chromium(III) phosphide (CrP), slab model of the (100) surface, approx. thickness 9 Å, V instead of the outermost Cr by r2SCAN meta-GGA (remark: doubtful) -> total magnetic moment per atom 0.37 μ_B/atom
tetragonal In$_{5}$TiSc$_{4}$ (space group P4/mmm), (110) surface, 8.8 Å slab by DFT (PBEsol) (remark: doubtful: two programs disagree under PBEsol) -> total magnetic moment per atom 0.04 μ_B/atom
monoclinic ferrous niobate (FeNb$_{2}$O$_{6}$) (space group C2/m), (010) surface, 5.6 Å slab by LDA+U -> total magnetic moment per atom 0.44 μ_B/atom
cubic Ir$_{3}$Cr (space group Pm$\bar{3}$m) by r²SCAN+SOC -> total magnetic moment per atom 0.35 μ_B/atom
hexagonal CuUGe (space group P$\bar{6}$m2), (11$\bar{2}$0) surface, 4.1 Å slab by DFT-LDA -> total magnetic moment per atom 0.69 μ_B/atom
orthorhombic Cu$_{6}$Ni$_{6}$AgCo$_{2}$ (space group Fmm2) by r2SCAN meta-GGA -> total magnetic moment per atom 0.50 μ_B/atom
monoclinic Co$_{4}$FeVB$_{8}$ (space group C2/m) by r2SCAN meta-GGA -> total magnetic moment per atom 0.19 μ_B/atom
monoclinic Sn$_{2}$NiCo$_{3}$Y$_{4}$ (space group Cm) by HSE06 hybrid DFT -> total magnetic moment per atom 0.38 μ_B/atom
cubic CoMnCrSi (space group F$\bar{4}$3m), (110) surface, 4.0 Å slab by DFT (PBEsol) (remark: doubtful) -> total magnetic moment per atom 0.26 μ_B/atom
NaMnSi2O6 (space group C2/c), (110) surface, 12.6 Å film by DFT (PBEsol) -> total magnetic moment per atom 0.40 μ_B/atom
tetragonal Mn$_{5}$Si (space group P4/mmm), (110) surface, 5.8 Å slab by r2SCAN meta-GGA -> total magnetic moment per atom 3.22 μ_B/atom
tetragonal RhPt$_{2}$CeB (space group P4/mmm) by v2-sregTM -> total magnetic moment per atom 0.20 μ_B/atom
monoclinic FeZr$_{2}$Si$_{2}$ (space group C2/m), (010) surface, 7.7 Å slab by DFT (PBEsol) -> total magnetic moment per atom 0.23 μ_B/atom
AgCuF6 (space group R-3) by PBEsol+U (remark: doubtful: the run may have ended in a false, metastable or unconverged electronic or spin state) -> total magnetic moment per atom 0.01 μ_B/atom
cubic InCo$_{4}$O$_{8}$ (space group F$\bar{4}$3m), (001) surface, 12.2 Å slab by BEEF-vdW -> total magnetic moment per atom 0.08 μ_B/atom
BaSrBi2NiTe2O12 (space group R3) by HSE06 hybrid DFT -> total magnetic moment per atom 0.11 μ_B/atom